Computed values

crystal	symmetry	system	method	remark	formation energy (E_F = E_g/2) [eV]
Ba2ZnBi2	Ibam	Ba on Zn's site, in the growth that favours it most	r2SCAN+rVV10 with HSE06 band edges	-	1.76
HfZr3O8	P1, No. 1	substitutional F impurity at the O site, 1a (0.34, 0.36, 0.4), allowed μ_i giving the lowest defect ΔH_f	r2SCAN with HSE06 band edges	-	-1.52
BiInS3	Pnma, No. 62	substitutional Mg impurity at the In site, in the growth environment that most promotes this defect	r2SCAN+rVV10 with HSE06 band edges	-	0.55
Ca5P8	C2/m, No. 12	substitutional Ge impurity at the P site, Wyckoff position 4i (0.45, 0, 0.34), at the chemical potential limit that most favours the defect	r2SCAN with HSE06 band edges	-	0.05
Ag2CdZn3Ga2S8	P1, No. 1	missing S atom, 1a (0.39, 0.01, 0.01), allowed μ_i giving the lowest defect ΔH_f	r2SCAN with HSE06 band edges	further charges may be stable	2.20
Mg5Se4S	Immm	N on Se's site, site 4j at 0.5 0 0.3, in the growth that favours it most	r2SCAN with HSE06 band edges	further charges may be stable	1.21
Y3ScO6	Cmc21	Y on Sc's site, in the growth that favours it most	r2SCAN with HSE06 band edges	-	0.38
BaCa2MgSi2O8	P-3	Li on Mg's site, in the growth that favours it most	r2SCAN with HSE06 band edges	further charges may be stable	-0.64